Computed values

BEEF-vdW gives La$_8$P$_3$NS$_3$ [R-3m, No. 166] an electronic DOS in a window of about ±0.4 eV centered on the Fermi energy of 0.664 states/eV per atom. HISS gives the point defect Ti$_{Zr}$ in ZrTa$_3$Nb$_4$ [P4/mmm, No. 123] (1 out of 4) an electronic DOS in a window of about ±0.4 eV centered on the Fermi energy of 1.171 states/eV per atom. DFT (PBEsol) predicts that Y$_8$IrZn$_2$ [C2/m, No. 12] has an electronic DOS in a window of about ±0.4 eV centered on the Fermi energy of 0.890 states/eV per atom, a Hill-averaged shear modulus G$_H$ of 21.35 GPa, a VRH-averaged elastic modulus E of 56.97 GPa, a Poisson's ratio from the Hill-averaged bulk and shear moduli of 0.334, a longitudinal sound speed in the polycrystalline material of 3.742 km s⁻¹ and a transverse wave speed c$_T$ in a polycrystalline solid of 1.867 km s⁻¹. rMS-RPBEl gives the point defect Be$_{Ge}$ in Hf$_2$Ge [I4/mcm, No. 140] (x_Be = 12.5%) an electronic DOS in a window of about ±0.4 eV centered on the Fermi energy of 0.596 states/eV per atom. SOGGA gives WSe$_6$ICl$_6$ [P-1, No. 2] an electronic DOS in a window of about ±0.4 eV centered on the Fermi energy of 0.555 states/eV per atom. DFT (r2SCAN) predicts that the neutral point defect V$_{Se}$ (3-fold site) in In$_5$Se$_8$ [I-4m2, No. 119] (26-atom supercell) (remark: doubtful: the average over energy may be far from the value at the Fermi level itself, and can even change the other way) has an electronic DOS in a window of about ±0.4 eV centered on the Fermi energy of 0.105 states/eV per atom. r2SCAN+SOC gives Pd$_8$AuZn$_2$ [C2/m, No. 12] an electronic DOS in a window of about ±0.4 eV centered on the Fermi energy of 0.773 states/eV per atom. DFT (PBEsol) predicts that the point defect Cd$_{Au}$ in NbAu$_2$ [P6/mmm, No. 191] (1 out of 18) has an electronic DOS in a window of about ±0.4 eV centered on the Fermi energy of 0.442 states/eV per atom.